Simulation summary

LiGe3SbTe5 (space group R3m) by r²SCAN -> heat of formation -0.21 eV/atom
GaZn2PN4 (space group I-4), substitutional Fe on the Ga site (Fe_Ga) by r2SCAN, against HSE06's band edges -> donor ionization energy 3.26 eV, acceptor level above the VBM 2.84 eV, deepest defect transition level, from the nearer of the VBM and CBM 1.04 eV, defect PL peak position 2.38 eV, classical barrier for nonradiative carrier capture 3.13 eV
SnBi4Te7 (space group P-3m1) by HSE -> calculated direct band gap 0.81 eV, calculated energy gap including spin-orbit interaction 0.00 eV
Sc2MgAl5 (space group P4/mmm) by r²SCAN -> rigidity modulus 73 GPa, elastic modulus 169 GPa